Calculated properties

formula	symmetry	theory	result	experiment
Tl₂SrAs₂O₇	R3̄m	hybrid DFT (HSE06)	computed smallest direct gap 5.01 eV	-
Y₂CoSnO₆	P2₁/m	r2SCAN+U+rVV10	computed smallest direct gap 3.03 eV	-
zinc-blende ZnS	F4̄3m	DFT (r2SCAN)	computed smallest direct gap 2.70 eV	band gap 3.68 eV (zinc blende, direct, bulk)
SbAs3Te6	P21/m	hybrid DFT (HSE06)	computed smallest direct gap 0.77 eV	-
Ca₃La₂N₄	C2/m	DFT (r2SCAN)	computed smallest direct gap 1.03 eV	-
ordered Sn₀.₅Si₀.₅O₂	Pnma	r2SCAN+rVV10	computed smallest direct gap 3.46 eV	-
Ba₆In₄NOF₂₅	Pm	hybrid DFT (HSE06)	computed smallest direct gap 3.12 eV	-
TiP₂TeSe₅	Cc	r2SCANh	computed smallest direct gap 1.85 eV; computed E_g (with SOC) 1.72 eV; theoretical density 3.78 g/cm³; energy above the convex hull of competing phases 35 meV/atom	-